First-principles data

r2SCAN+rVV10 predicts that amorphous Y2O3–ZrO2–SiO2 (61.3 mol% Y2O3, 27.4 mol% ZrO2, 11.3 mol% SiO2) (remark: a learned potential made the glass) has a gravimetric density of 5.101 g/cc, a Young's modulus of 125 GPa, a cation coordination number (mean) of 6.21, an average bond distance of 2.240 Å and an energy of formation from the elements of -3.76 eV per atom.
DFT-r2SCAN gives amorphous Co85P15 (at.%) (remark: a learned potential made the glass) a gravimetric density of 8.343 g/cc, an average coordination number of 12.2, an average bond distance of 2.486 Å and an energy of formation from the elements of -0.0439 eV per atom.
r2SCAN+rVV10 gives amorphous ZnO-In2O3-SnO2 (molar ratio 54.2:20.5:25.3) (remark: a learned potential made the glass) a gravimetric density of 6.403 g/cc, a Young's modulus of 103 GPa, a cation coordination number (mean) of 5.12, an average bond distance of 2.076 Å and an energy of formation from the elements of -1.69 eV per atom.
r2SCAN+rVV10 gives amorphous Ta2O5–BaO–Nb2O5 (44.7 mol% Ta2O5, 48.5 mol% BaO, 6.8 mol% Nb2O5) (remark: a learned potential made the glass) a gravimetric density of 6.607 g/cc, a Young's modulus of 62.3 GPa, a cation coordination number (mean) of 6.28, an average bond distance of 2.289 Å and an energy of formation from the elements of -3.16 eV per atom.
r2SCAN+rVV10 predicts that amorphous Ta2O5–MgO (47.1 mol% Ta2O5, 52.9 mol% MgO) (remark: a learned potential made the glass) has a gravimetric density of 6.829 g/cc, a Young's modulus of 103 GPa, a cation coordination number (mean) of 5.49, an average bond distance of 1.992 Å and an energy of formation from the elements of -3.04 eV per atom.
r2SCAN+rVV10 gives amorphous ZnO–In2O3–Ga2O3–SnO2 (65.4 mol% ZnO, 13.6 mol% In2O3, 9.9 mol% Ga2O3, 11.1 mol% SnO2) (remark: a learned potential made the glass) a gravimetric density of 5.979 g/cc, a Young's modulus of 104 GPa, a cation coordination number (mean) of 4.75, an average bond distance of 2.026 Å and an energy of formation from the elements of -1.70 eV per atom.
r2SCAN+rVV10 predicts that amorphous Ge22Si8Te63Se7 (at.%) (remark: a learned potential made the glass) has a gravimetric density of 5.009 g/cc, a Young's modulus of 19.1 GPa, an average coordination number of 2.61, an average bond distance of 2.605 Å and an energy of formation from the elements of 0.0116 eV per atom.
r2SCAN+rVV10 predicts that amorphous In54Ga25Al21 oxide (remark: a learned potential made the glass) has a gravimetric density of 5.842 g/cc, a Young's modulus of 119 GPa, a cation coordination number (mean) of 5.17, an average bond distance of 2.034 Å and an energy of formation from the elements of -2.13 eV per atom.